First-principles data

With r²SCAN+rVV10, we obtain for Nb₁₂Al₅SiC₆ (space group P6̄2m) a calculated electronic band gap of 0.00 eV.
Calculations on the (010) surface of NbVMo2B4 (space group Amm2) (6.3 Å film) with PBEsol yield a calculated electronic band gap of 0.00 eV.
Calculations on Cd₃ZnSSe₃ (space group Amm2) with HSE06 yield a calculated electronic band gap of 1.54 eV.
In the lab, Nb2Ru3 (phase not stated) shows a band gap of 0 eV (a metal, no gap). Calculations on Nb₂Ru₃ (space group I4/mmm) with PBEsol yield a calculated electronic band gap of 0.00 eV.
With HSE06, we obtain for Hf₈C₄N (space group R3̄m) a calculated electronic band gap of 0.00 eV.
With r²SCAN+rVV10, we obtain for the (100) surface of MgNiO3 (space group Pnma) (10.2 Å film) a calculated electronic band gap of 0.16 eV.
Calculations on a slab model of the (100) surface of YbCu₂Si₂ (roughly 8 Å in thickness, outermost Cu sites occupied by Ag) with SOGGA (remark: 4f levels left out) yield a calculated electronic band gap of 0.00 eV.
With HISS, we obtain for the (100) surface of LaCu2GaGe (space group P4/nmm) (6.3 Å film) a calculated electronic band gap of 0.00 eV.